V2ZrTe6 in C2/m, free-standing 2D crystal, 1-layer-thick film by r²SCAN+D3(BJ) (remark: doubtful: the cells may differ in a second way, such as a distortion that only some of them made, so their differences needn't come from the stated change) → magnetic moment per atom 0.32 μB per atom
Pd2NiF8 in C2/m, (100) surface, 4.5 Å film by HSE06 (remark: not the ground state; doubtful) → magnetic moment per atom 0.18 μB per atom
Ni6Fe in I4/mmm by PBEsol → magnetic moment per atom 0.88 μB per atom
Ni2PtCo3, thin film exposing the (100) face, approximately 11 Å thick, indexed in the ordered unit cell, with Cu on the outermost Ni sites by BEEF-vdW → magnetic moment per atom 1.07 μB per atom